compound	space group	system	method	result
4H-silicon carbide	No. 186	complex formed by a vacant Si site and F in an interstitial position, 4H polytype, charge -2, Cs symmetry, atom: the defect's F, with 1 C as neighbours	r2SCAN	Einstein frequency along the stiffest axis (all other atoms fixed) 656 cm-1; single-atom vibrational frequency along the axis of intermediate stiffness with all other atoms frozen 245 cm-1; Einstein wavenumber along the softest principal axis (all other atoms fixed) 200 cm-1
ferroelectric orthorhombic hafnium oxide	-	complex formed by a N dopant on an O site and a Si dopant on a Hf site, charge +1, at a 3-fold site of O, C1 symmetry, atom: the defect's Si, with 3 O and 1 N as neighbours	r2SCAN	Einstein frequency along the stiffest axis (all other atoms fixed) 658 cm-1; single-atom vibrational frequency along the axis of intermediate stiffness with all other atoms frozen 598 cm-1; Einstein wavenumber along the softest principal axis (all other atoms fixed) 494 cm-1
BN	F-43m	Be on B's site next to Si on B's site, charge 0, Cs symmetry, atom: the defect's Be, with 4 N as neighbours	RPBE at r2SCAN's lattice	Einstein frequency along the stiffest axis (all other atoms fixed) 885 cm-1